Computed values

DFT (PBEsol) predicts that NbAgNi4 (F-43m) (remark: without LO-TO splitting) has an ω$_{max}$(Γ) of 410 cm^-1.
DFT (PBEsol) gives tetragonal TaScO$_4$ (No. 119) an orientationally averaged refractive index in the long-wavelength limit of 2.181 and an extraordinary minus ordinary refractive index of -0.080.
r2SCAN+D3(BJ)-ATM predicts that orthorhombic TiAgCuFr$_2$S$_4$ (No. 21) has an electron effective mass of 0.90 mₑ.
PET-MAD-S 1.6 (machine-learned potential) predicts that orthorhombic TaNa$_3$Se$_2$Po$_2$ (No. 42) has a formation energy from the elements of -0.9 eV/atom.
vdW-DF3-opt1 gives NaClF6 (R-3) a formation energy from the elements of -1.3 eV/atom.
LAK gives cubic AlSr$_3$O (No. 221) a density of states within about 0.2 eV of the Fermi energy of 0.838 states/eV per atom.
DFT (PBEsol) predicts that LuGa4AlP6 (P3m1) has a calculated lowest direct bandgap of 1.529 eV.
SCAN predicts that tetragonal Al$_4$AgNi$_2$Ru (No. 123) has a calculated E$_{gap}$ of 0.0 eV.
PET-OMAD-S (machine-learned potential) predicts that tetragonal ZrSiO$_4$ (No. 141) has a mean κ$_{lat}$ (T = 300 K) of 20.99 W/(m·K), a κ$_L$ (⊥ c, 300 K) of 18.96 W/(m·K), a phonon thermal conductivity along the c-axis at 300 K of 25.06 W/(m·K) and an average lattice thermal conductivity of the isotopically pure crystal at 300 K of 21.45 W/(m·K). In experiments on it, the thermal conductivity is 5.02 W/(m K) (zircon, ceramic, 298 K), the thermal conductivity is 0.0401 W/(cm K) (zircon, single crystal, in the basal plane, 318.7 K, natural crystal with some impurity) and the thermal conductivity is 4.05 W/(m K) (zircon, single crystal, along c, 311 K, natural mineral, high vacuum apparatus).
rev-vdW-DF2 predicts that trigonal SnLiAs (No. 156) has a density of states within about 0.2 eV of the Fermi energy of 0.125 states/eV per atom, a Voigt–Reuss–Hill shear modulus of 10.16 GPa, a Hill-averaged Young's modulus of 26.63 GPa, a C$_{11}$ of 64.58 GPa, a C$_{12}$ of 22.99 GPa and a C$_{13}$ of 14.74 GPa.
r2SCAN+rVV10 predicts that orthorhombic Ga$_2$InIr$_3$Fe$_3$Ti$_3$ (No. 44) has a calculated E$_{gap}$ of 0.1 eV.
mTASK predicts that trigonal Au$_3$V$_2$Nb$_2$ (No. 156) (remark: not the ground state; doubtful) has a density of states within about 0.4 eV of the Fermi energy of 0.826 states/eV per atom, a DOS spin polarization near E$_F$ of 7.45 % and a maximum spin magnetic moment on a single atom of 2.720 Bohr magnetons.
DFT (PBEsol) gives tetragonal TaZnN$_2$ (No. 123) a lowest ω$_{opt}$(Γ) (< 0 if imaginary) of 107.3 cm^-1.
rev-vdW-DF2 gives trigonal PtSn$_2$Se$_6$ (No. 164) a bulk modulus B of 40 GPa.
HISS gives tetragonal Sc$_2$Te (No. 139) a mean atomic volume of 22 Å3/atom.
DFT (r2SCAN) gives MgCd4Te2S3 (Cm) an electron effective mass of 0.15 mₑ.